Calculated properties

Crystal  Space group  Theory  Remark  Formation energy per atom [eV per atom]
BaSrAs4F16  C2/m  TM  doubtful: it includes the strain energy of another functional's geometry  -2.62
Ba8CuGa2  C2/m  HSE06 hybrid DFT  doubtful: it includes the strain energy of another functional's geometry  -0.12
In3Ga4P7  R3m  r2SCAN+SOC  doubtful: it includes the strain energy of another functional's geometry  -0.42
orthorhombic Ta5ZrC6  Cmmm  PET-MAD-S 1.6 (machine-learned potential)  -  -0.78
tetragonal RuWTaTi  P4mm  DFT-LDA  doubtful: it includes the strain energy of another functional's geometry  -0.32
tetragonal Al4Sc5La  P4/mmm  GGA-PBEsol  -  -0.37
rhombohedral AlPd4YMg2  R-3m  PET-OMAD-S (machine-learned potential)  -  -0.79
RbNbI5Cl  P1  PET-OMAD-S (machine-learned potential)  -  -0.96
trigonal Al2In2AsSb3  P3m1  HSE06 hybrid DFT  doubtful: it includes the strain energy of another functional's geometry  -0.28
orthorhombic NiMo2W3  Amm2  HSE06 hybrid DFT  doubtful: it includes the strain energy of another functional's geometry  0.20
monoclinic Al2PdLa2  C2/m  OFR2  doubtful: it includes the strain energy of another functional's geometry  -0.61
tetragonal PdCo4Sc5  P4/mmm  HSE06 hybrid DFT  doubtful: it includes the strain energy of another functional's geometry  -0.35